O-adsorbed W(110) (θ = 4.7 O/nm², initially adsorbate-free surface) (periodic surface cell, 0.85 nm² in area) was studied in r2SCAN+rVV10 (remark: from a provisional projection), where its mean ICOHP of the intact W–W back bonds before modification, for surface W bonded to 1 O of the added atoms equals -2.60 eV and its ⟨ICOHP⟩ of intact W–W backbonds, after modification, surface W with 1 added O equals -2.41 eV.